Computed values

When an O atom (bonded to 1 In and 2 Ga; 2.91 Å from the defect) at an O vacancy (charge 0; the missing O was bonded to 1 In and 3 Ga; nearest metals Ga at 1.6 Å, Ga at 1.7 Å, Ga at 2.3 Å, In at 2.7 Å and Ga at 3.2 Å) in a-In-Ga-O (cation ratio In:Ga = 1:2) is calculated with DFT-r2SCAN (remark: such values missed their lab check; a learned potential made the glass), the quadrupole coupling C_Q of ¹⁷O is 5.75 MHz and the field-gradient asymmetry η is 0.53.
We ran HSE06 on r2SCAN geometries on an O atom (bonded to 3 Ga; 3.68 Å from the defect) at an O vacancy with one H 3.9 Å away (charge -1; as H on metal; the missing O was bonded to 2 Ga and 1 Zn; the metals nearest to the vacant site are Zn at 1.2 Å, Ga at 1.8 Å, Ga at 2.2 Å, Zn at 3.1 Å and Zn at 3.6 Å) in amorphous In-Ga-Zn oxide (In:Ga:Zn = 1:3:2) (remark: such values missed their lab check; a learned potential made the glass; metals trap two of the electrons, and in HSE06 such forms are almost never as stable as charge +1; includes a lasting rearrangement of the glass) and found that its quadrupole coupling C_Q of ¹⁷O is 5.42 MHz.
We ran LAK on r2SCAN geometries on an O atom (bonded to 3 In at 2.12 to 2.23 Å) in amorphous In2O3 (defect-free, quenched sample 7) (remark: such values missed their lab check; a learned potential made the glass) and found that its quadrupole coupling C_Q of ¹⁷O is 2.56 MHz.
When an O atom (bonded to 3 In and 1 Zn; 3.81 Å from the defect) at an O vacancy holding two H (charge 0; as two H on metals; the missing O was bonded to 4 In; nearest metals In at 1.7 Å, In at 2.4 Å, In at 2.4 Å, In at 2.8 Å and Zn at 3.7 Å) in a-In-Zn-O (cation ratio In:Zn = 2:1) is calculated with LAK on r2SCAN geometries (remark: such values missed their lab check; a learned potential made the glass; includes a lasting rearrangement of the glass), the quadrupole coupling C_Q of ¹⁷O is 1.94 MHz.
We ran LAK on r2SCAN geometries on an O atom (bonded to 2 Ga and 1 Zn at 1.85 to 2.00 Å) in a-Ga-Zn-O (cation ratio Ga:Zn = 1:1) (pristine structure from quench run 5) (remark: such values missed their lab check; a learned potential made the glass; the sign means little, as η is near 1) and found that its quadrupole coupling C_Q of ¹⁷O is -3.79 MHz.
We ran LAK on r2SCAN geometries on an O atom (bonded to 1 In and 2 Ga; 3.74 Å from the defect) at an O vacancy holding one H (charge -1; as H on metal; the missing O was bonded to 1 In and 2 Ga; nearest metals In at 1.8 Å, Ga at 1.8 Å, Ga at 2.4 Å, Ga at 3.2 Å and Ga at 3.3 Å) in In-Ga-Zn oxide (amorphous, 1:4:1 metal atomic ratio) (remark: such values missed their lab check; a learned potential made the glass; metals trap two of the electrons, and in HSE06 such forms are almost never as stable as charge +1) and found that its quadrupole coupling C_Q of ¹⁷O is 4.66 MHz.
When an O atom (bonded to 2 In and 1 Ga; 2.99 Å from the defect) at an O vacancy (charge +2; the missing O was bonded to 1 In, 1 Ga and 1 Zn; nearest metals Zn at 1.7 Å, Ga at 1.9 Å, In at 2.3 Å, Ga at 3.5 Å and Ga at 3.8 Å) in In-Ga-Zn oxide (amorphous, 2:3:1 metal atomic ratio) is calculated with DFT-r2SCAN (remark: such values missed their lab check; a learned potential made the glass), the quadrupole coupling C_Q of ¹⁷O is 3.39 MHz and the field-gradient asymmetry η is 0.11.
We ran DFT-r2SCAN on an O atom (bonded to 1 In and 2 Ga; 3.06 Å from the defect) at an O vacancy (charge +2; the missing O was bonded to 1 In and 2 Ga; nearest metals Ga at 2.2 Å, In at 2.3 Å, Ga at 2.7 Å, Ga at 2.9 Å and Ga at 3.3 Å) in a-In-Ga-O (cation ratio In:Ga = 1:5) (remark: such values missed their lab check; a learned potential made the glass) and found that its quadrupole coupling C_Q of ¹⁷O is 6.63 MHz and its field-gradient asymmetry η is 0.24.